DFT results

Calculations on NbO3Sn in No. 148 with a learned potential, which relaxed it where DFT didn't yield a MLIP-optimized volume of 15.74 Å³/atom, a ML-potential formation energy at its own relaxed geometry of -2.138 eV per atom and an energy above hull after MLIP-only relaxation of 193 meV per atom.

With the learned potential PET-MAD, at its own relaxed structure and not DFT's, we obtain for CK4O5 in No. 2 a MLIP-optimized volume of 18.37 Å³/atom, a ML-potential formation energy at its own relaxed geometry of -1.603 eV per atom and an energy above hull after MLIP-only relaxation of 29 meV per atom.

Calculations on As2NaNi3 in No. 12 with the learned potential PET-OMATPES, at its own relaxed structure and not DFT's yield a MLIP-optimized volume of 15.39 Å³/atom, a ML-potential formation energy at its own relaxed geometry of -0.343 eV per atom and an energy above hull after MLIP-only relaxation of 33 meV per atom.

With the learned potential PET-MAD, at its own relaxed structure and not DFT's, we obtain for CPbSr6 in No. 225 a MLIP-optimized volume of 53.91 Å³/atom, a ML-potential formation energy at its own relaxed geometry of 0.174 eV per atom and an energy above hull after MLIP-only relaxation of 475 meV per atom.

With the learned potential PET-MAD, at its own relaxed structure and not DFT's, we obtain for AcInRh3S2 in No. 166 a MLIP-optimized volume of 20.58 Å³/atom, a ML-potential formation energy at its own relaxed geometry of -1.014 eV per atom and an energy above hull after MLIP-only relaxation of 112 meV per atom.

With a learned potential, which relaxed it where DFT didn't, we obtain for Ca2CuFeO4 in No. 14 a MLIP-optimized volume of 13.66 Å³/atom, a ML-potential formation energy at its own relaxed geometry of -2.206 eV per atom and an energy above hull after MLIP-only relaxation of 117 meV per atom.

With a learned potential, which relaxed it where DFT didn't, we obtain for AlB2Mn2PtRh4 in No. 127 a MLIP-optimized volume of 12.53 Å³/atom, a ML-potential formation energy at its own relaxed geometry of -0.583 eV per atom and an energy above hull after MLIP-only relaxation of 28 meV per atom.

Calculations on BF6KTl2 in No. 225 with a learned potential, which relaxed it where DFT didn't yield a MLIP-optimized volume of 14.33 Å³/atom, a ML-potential formation energy at its own relaxed geometry of -2.279 eV per atom and an energy above hull after MLIP-only relaxation of 371 meV per atom.

Calculations on I2NbTe in No. 12 with the learned potential PET-MAD, at its own relaxed structure and not DFT's yield a MLIP-optimized volume of 33.97 Å³/atom, a ML-potential formation energy at its own relaxed geometry of -0.532 eV per atom and an energy above hull after MLIP-only relaxation of 71 meV per atom.

Calculations on LiBeVS4 in I222 with a learned potential, which relaxed it where DFT didn't yield a MLIP-optimized volume of 20.85 Å³/atom, a ML-potential formation energy at its own relaxed geometry of -0.964 eV per atom and an energy above hull after MLIP-only relaxation of 179 meV per atom.

With a learned potential, which relaxed it where DFT didn't, we obtain for As2Co4Li in No. 136 a MLIP-optimized volume of 12.93 Å³/atom, a ML-potential formation energy at its own relaxed geometry of -0.244 eV per atom and an energy above hull after MLIP-only relaxation of 103 meV per atom.

With the learned potential PET-OMATPES, at its own relaxed structure and not DFT's, we obtain for Mn2MoF7 in C2/m a MLIP-optimized volume of 15.55 Å³/atom, a ML-potential formation energy at its own relaxed geometry of -2.730 eV per atom and an energy above hull after MLIP-only relaxation of 63 meV per atom.

With a learned potential, which relaxed it where DFT didn't, we obtain for La3ScTe6 in R-3c a MLIP-optimized volume of 31.71 Å³/atom, a ML-potential formation energy at its own relaxed geometry of -1.668 eV per atom and an energy above hull after MLIP-only relaxation of 87 meV per atom.

With the learned potential PET-OMATPES, at its own relaxed structure and not DFT's, we obtain for BaFNa2O4V in No. 140 a MLIP-optimized volume of 14.19 Å³/atom, a ML-potential formation energy at its own relaxed geometry of -2.839 eV per atom and an energy above hull after MLIP-only relaxation of 17 meV per atom.

Calculations on KAu3As2 in Cmcm with the learned potential PET-MAD, at its own relaxed structure and not DFT's yield a MLIP-optimized volume of 29.25 Å³/atom, a ML-potential formation energy at its own relaxed geometry of -0.219 eV per atom and an energy above hull after MLIP-only relaxation of 55 meV per atom.

Calculations on Li3FePtO5 in C2/m with a learned potential, which relaxed it where DFT didn't yield a MLIP-optimized volume of 9.13 Å³/atom, a ML-potential formation energy at its own relaxed geometry of -1.674 eV per atom and an energy above hull after MLIP-only relaxation of 46 meV per atom.

With the learned potential PET-MAD, at its own relaxed structure and not DFT's, we obtain for Si3Tc4Ti in No. 139 a MLIP-optimized volume of 13.15 Å³/atom, a ML-potential formation energy at its own relaxed geometry of -0.532 eV per atom and an energy above hull after MLIP-only relaxation of 93 meV per atom.

With the learned potential PET-MAD, at its own relaxed structure and not DFT's, we obtain for AgNO3 in No. 62 a MLIP-optimized volume of 12.96 Å³/atom, a ML-potential formation energy at its own relaxed geometry of -0.271 eV per atom and an energy above hull after MLIP-only relaxation of 25 meV per atom.

Calculations on PbCoSe2O6 in P21 with a learned potential, which relaxed it where DFT didn't yield a MLIP-optimized volume of 13.64 Å³/atom, a ML-potential formation energy at its own relaxed geometry of -1.095 eV per atom and an energy above hull after MLIP-only relaxation of 53 meV per atom.

Calculations on F2GaO2V in No. 109 with the learned potential PET-OMATPES, at its own relaxed structure and not DFT's yield a MLIP-optimized volume of 10.75 Å³/atom, a ML-potential formation energy at its own relaxed geometry of -2.582 eV per atom and an energy above hull after MLIP-only relaxation of 91 meV per atom.

With a learned potential, which relaxed it where DFT didn't, we obtain for Al2LaMg in No. 63 a MLIP-optimized volume of 23.83 Å³/atom, a ML-potential formation energy at its own relaxed geometry of -0.298 eV per atom and an energy above hull after MLIP-only relaxation of 105 meV per atom.

Calculations on BC4N4Rh in No. 63 with a learned potential, which relaxed it where DFT didn't yield a MLIP-optimized volume of 13.13 Å³/atom, a ML-potential formation energy at its own relaxed geometry of 0.232 eV per atom and an energy above hull after MLIP-only relaxation of 512 meV per atom.

With the learned potential PET-MAD, at its own relaxed structure and not DFT's, we obtain for Bi2Pt3S2 in No. 166 a MLIP-optimized volume of 21.69 Å³/atom, a ML-potential formation energy at its own relaxed geometry of -0.255 eV per atom and an energy above hull after MLIP-only relaxation of 170 meV per atom.

Calculations on BaGe2 in No. 38 with a learned potential, which relaxed it where DFT didn't yield a MLIP-optimized volume of 29.84 Å³/atom, a ML-potential formation energy at its own relaxed geometry of -0.464 eV per atom and an energy above hull after MLIP-only relaxation of 119 meV per atom.

Calculations on SrSc2ThO6 in Pmc21 with the learned potential PET-MAD, at its own relaxed structure and not DFT's yield a MLIP-optimized volume of 13.20 Å³/atom, a ML-potential formation energy at its own relaxed geometry of -3.808 eV per atom and an energy above hull after MLIP-only relaxation of 7 meV per atom.

With a learned potential, which relaxed it where DFT didn't, we obtain for O12Re2Sr5 in No. 1 a MLIP-optimized volume of 15.10 Å³/atom, a ML-potential formation energy at its own relaxed geometry of -2.574 eV per atom and an energy above hull after MLIP-only relaxation of 15 meV per atom.

Calculations on Cr5SBr8 in C2/m with a learned potential, which relaxed it where DFT didn't yield a MLIP-optimized volume of 25.17 Å³/atom, a ML-potential formation energy at its own relaxed geometry of -0.909 eV per atom and an energy above hull after MLIP-only relaxation of 41 meV per atom.

Calculations on B2BeO4 in No. 108 with a learned potential, which relaxed it where DFT didn't yield a MLIP-optimized volume of 12.36 Å³/atom, a ML-potential formation energy at its own relaxed geometry of -2.779 eV per atom and an energy above hull after MLIP-only relaxation of 52 meV per atom.

With the learned potential PET-MAD, at its own relaxed structure and not DFT's, we obtain for KPbSb in No. 186 a MLIP-optimized volume of 38.08 Å³/atom, a ML-potential formation energy at its own relaxed geometry of -0.472 eV per atom and an energy above hull after MLIP-only relaxation of -78 meV per atom.

With a learned potential, which relaxed it where DFT didn't, we obtain for Bi2SiY3 in No. 63 a MLIP-optimized volume of 27.40 Å³/atom, a ML-potential formation energy at its own relaxed geometry of -0.909 eV per atom and an energy above hull after MLIP-only relaxation of 105 meV per atom.

With a learned potential, which relaxed it where DFT didn't, we obtain for Bi3Fe2Mo2O13 in No. 42 a MLIP-optimized volume of 12.59 Å³/atom, a ML-potential formation energy at its own relaxed geometry of -1.584 eV per atom and an energy above hull after MLIP-only relaxation of 111 meV per atom.

With a learned potential, which relaxed it where DFT didn't, we obtain for ScZrGe in P-62m a MLIP-optimized volume of 19.81 Å³/atom, a ML-potential formation energy at its own relaxed geometry of -0.734 eV per atom and an energy above hull after MLIP-only relaxation of 58 meV per atom.